Calculated properties

r2SCAN meta-GGA run on non-crystalline In–Ga–Zn oxide with [In]:[Ga]:[Zn] = 1:4:1, 13 O atoms (those within 4 Å of the defect) at an O vacancy holding one H (charge -1; as H on metal; the missing O was bonded to 3 Ga; nearest metals Ga at 1.6 Å, Ga at 1.7 Å, Ga at 2.1 Å, Ga at 3.4 Å and Ga at 3.5 Å) (remark: not checked against measurements; a learned potential made the glass; metals trap two of the electrons, and in HSE06 such forms are almost never as stable as charge +1; without the cell's charged background, about 0.2 eV higher per unit of positive charge) finished: mean O 1s ΔBE (initial state, same atoms, defective minus defect-free) = -0.11 eV
vdW-DF2 run on W(CO)6 adsorbed on W(110), with half a layer of O in threefold hollows (2×1), coverage 0.88 per nm², intact (remark: not checked against measurements; at best metastable, as a reacted form is lower in r2SCAN+rVV10) finished: adsorption energy, defined as E(adsorbate/surface) − E(surface) − E(free adsorbate) = 0.36 eV
binary-encounter-Bethe (BEB) theory on G0W0 levels//ωB97X-D3(BJ) run on gaseous RuF(CO)3, name: tricarbonylfluororuthenium (remark: not checked against measurements) finished: total ionisation cross section σ_ion for 70 eV electrons = 15.4 Å², total ionisation cross section σ_ion for 100 eV electrons = 15.7 Å², total ionisation cross section σ_ion for 200 eV electrons = 13.6 Å², total ionisation cross section σ_ion for 500 eV electrons = 8.52 Å², total ionisation cross section σ_ion for 1000 eV electrons = 5.31 Å²
RPBE run on Zn adatom on Re(0001) (remark: the same calculation in r2SCAN+rVV10 missed its lab check on barriers) finished: ΔE_hop, easy direction = 0.109 eV
r2SCAN meta-GGA run on trinickel silicide [Pm-3m, cubic], L1₂, (111) plane, [11-2] shear direction, other stresses zero (remark: past the first instability in r2SCAN) finished: minimum phonon frequency over q-points commensurate with a small supercell at a shear strain of 7% (excluding acoustic modes at Γ, imaginary given as negative) = -1.12 THz, minimum phonon frequency over q-points commensurate with a small supercell at a shear strain of 14% (excluding acoustic modes at Γ, imaginary given as negative) = -3.16 THz
r2SCAN+rVV10//rev-vdW-DF2 run on NH3* + O* -> NH2* + OH* on Mo/Si-terminated tetragonal MoSi2 (110) (remark: not checked against measurements) finished: reaction energy with each species adsorbed separately = 0.47 eV
transition-state theory on ωB97M-V//r2SCAN+rVV10 run on (0001) surface of AlN, hydrogen-terminated away from the reaction site, reaction H2(g) + C2H5* → H* + C2H6(g) (exchange with a surface group; the molecule's H atom bonds to the surface group's C atom, and the rest of the molecule stays on the surface) at a surface Al atom, H coverage of 3/4 monolayer, adjacent Al-H group, surface supercell of 1.00 nm² (remark: not checked against measurements; a higher saddle may lie on the way) finished: log10 of the number of barrier crossings per second per free site from the gas at 1 Torr, 1100 °C = 1.4, log10 of the number of barrier crossings per second per free site from the gas at 1 Torr, 1350 °C = 1.9, log10 of the number of barrier crossings per second per free site from the gas at 1 Torr, 1600 °C = 2.2
r2SCAN+rVV10 run on otherwise clean AlAs(001)-c(4×4)β, reaction C2H5* → C2H5(g) (desorption of a radical) at a surface As atom, a neighbouring As bears nothing, the dimer is the middle one of its block, 1.28 nm² cell (remark: not checked against measurements) finished: desorption reaction energy = 1.20 eV
r2SCAN meta-GGA run on 3C-SiC (F-43m) with S on 6.25% of the Si sites (3.0×10²¹ cm⁻³), periodic array of neutral dopants, at the undoped r2SCAN lattice, site symmetry 3m, no spin-orbit coupling (remark: not checked against measurements; another form is close in energy, and other methods may prefer it) finished: shift of the valence band maximum on doping, referenced to the host atomic cores = -0.095 eV, VBM spectral weight = 82 %, S contribution to the valence band maximum = 3.4 %
r2SCAN meta-GGA run on amorphous In-Ga-Zn oxide (In:Ga:Zn = 2:1:3), Zn atom (bonded to 4 O; 3.69 Å from the defect) at interstitial H (charge -1; as a hydroxyl; nearest metals Zn at 2.5 Å, Zn at 2.6 Å, Zn at 2.6 Å, Ga at 2.7 Å and In at 2.7 Å) (remark: not checked against measurements; a learned potential made the glass; it may ionize in a larger cell; metals trap two of the electrons, and in HSE06 such forms are almost never as stable as charge +1; without the cell's charged background, about 0.2 eV higher per unit of positive charge; with the core hole its sign may differ) finished: ΔE_B(Zn 1s, initial state) with respect to the pristine-film Zn average = 0.09 eV, initial-state contribution to the Zn 1s binding energy shift, referenced to the same atom with no defect present = 0.08 eV
RPBE//rev-vdW-DF2 run on cyclo-CCHCHCHCH_ads at the Pt(111) surface (remark: the same calculation in rev-vdW-DF2 missed its lab check) finished: formation energy (reference species: CH4(g), H2(g)) = 7.11 eV
r2SCAN ΔSCF run on non-crystalline In–Ga–Zn oxide with [In]:[Ga]:[Zn] = 2:3:1, Ga atom (neighbours O at 1.84, 1.89 and 1.90 Å; H at 1.62 Å; nearest metal Ga at 3.01 Å; 1.62 Å from the defect) at an O vacancy holding two H (charge +2; as one H on metal and a hydroxyl; the missing O was bonded to 1 In, 2 Ga and 1 Zn; nearest metals Ga at 1.8 Å, Ga at 2.3 Å, In at 2.4 Å, Zn at 2.8 Å and Ga at 3.4 Å) (remark: not checked against measurements; a learned potential made the glass; without the cell's charged background, about 0.2 eV higher per unit of positive charge) finished: Ga 2p binding energy relative to the average for gallium in the defect-free film = -0.04 eV
RPBE//rev-vdW-DF2 run on cyclo-C(CH2C)CHCHCHCH_ads at the Ir(100) surface (remark: the same calculation in rev-vdW-DF2 missed its lab check) finished: formation energy (reference species: CH4(g), H2(g)) = 7.31 eV
PW6B95-D3(BJ)//ωB97X-D3(BJ) run on the gas-phase abstraction Co(EtCp)2 + OH → Co(cyclo[C(CHCH3)CHCHCHCH])(EtCp) + H2O (remark: the same calculation in ωB97M-V missed its lab check on transition metals' reaction enthalpies) finished: enthalpy change from reactants to products at 298 K = -127.5 kJ/mol
r2SCAN meta-GGA run on amorphous In-Ga-Zn oxide (In:Ga:Zn = 2:1:2), O atom (bonded to 2 In and 1 Ga; 3.29 Å from the defect) at interstitial H (charge +1; as a hydroxyl; nearest metals In at 2.6 Å, In at 2.7 Å, Ga at 2.7 Å, In at 2.8 Å and In at 3.0 Å) (remark: such values missed their lab check; a learned potential made the glass) finished: ¹⁷O quadrupole coupling C_Q (eQV_zz/h) = 4.24 MHz, asymmetry η_Q of the quadrupole coupling tensor = 0.10
DFT (PBEsol) run on Mg/Ge co-doped rocksalt GaN with 25% Mg and 25% Ge on the cation sites, unstressed, disorder represented by a single Ga24Mg12Ge12N48 quasirandom cell (remark: not checked against measurements) finished: lattice constant a = 4.237 Å